PBEsol on r2SCAN+rVV10 geometries gives perovskite (SrZrO₃)_8 containing 1 substitutional Ce at Zr positions (stress-free, space group P-1, pseudocubic axes a ≤ b ≤ c) (remark: not checked against measurements) a mean Born effective charge of Ce along a of 5.36 e, a mean Born effective charge of Ce along b of 5.33 e, a mean Born effective charge of Ce along c of 5.44 e, a mean Born effective charge of O along a of -2.78 e, a mean Born effective charge of O along b of -2.80 e and a mean Born effective charge of O along c of -2.79 e.